{"compound": "Cs2CuBiBr6", "space_group": "P4/mmm", "method": "PET-MAD-S 1.6 (machine-learned potential)", "bulk modulus K [GPa]": 26}